Computed values

HSE06 run on (010)-oriented orthorhombic ZnBaO2 surface (Pna2_1), film 3.7 angstroms in thickness finished: VBM depth below vacuum = 4.42 eV